First-principles data

With TASK, we obtain for the Si-Si + N complex at a regular bond near the SiO2/Si(001) interface (z = 0.2 Å into amorphous SiO2, with z = 0 at interface 2) (remark: one site in one model; its rebonding leaves an atom further out short of a bond; the same calculation in HSE06 missed its lab check) a 0/-1 trap level above the silicon valence band edge of 0.89 eV.
Calculations on interstitial Pd in As2Se3 (C2/m) (with the pure elements as reservoirs) with r²SCAN+rVV10 with HSE06 band edges (remark: a lower state may be missing; not checked against measurements) yield a formation energy with the Fermi level at midgap of 0.35 eV and an equilibrium charge state for a mid-gap Fermi level of 0.00 e.